Computed values

compound; system; method; remark; result
(101)-oriented alpha-cristobalite SiO2 with 4.9 Q3 Si-OH surface sites per nm²; band of the symmetric Ru-C stretch of C bonded to O and Ru (one mode per cell) at the reacting site after the step O-H* + RuCpEt(CO)2 → O-Ru(C5H5)(CO)2* + C2H6, 1.6 nm² cell; DFT-PBEsol; the product may have lower forms; mean length of the stretching bonds 1.861 Å
Si(100)-p(2×2) (clean, buckled dimers); "band of the C-C stretch of CH3 bonded to C (mixed with the N-C stretch of CH2 bonded to C and N; N-C stretch of CH3 bonded to N; the 2nd highest in wavenumber of 3 such; one mode per cell) at the reacting site after the step Hf(NEtMe)4 → Hf(NEtMe)3* + NEtMe*, 1.2 nm² cell"; r²SCAN+rVV10; the product may have lower forms; "mean length of the stretching bonds 1.523 Å; Cartesian force constant between the bond's two atoms (along the bond) 17.7 eV/Å²; share of the named motion in the band 35 %"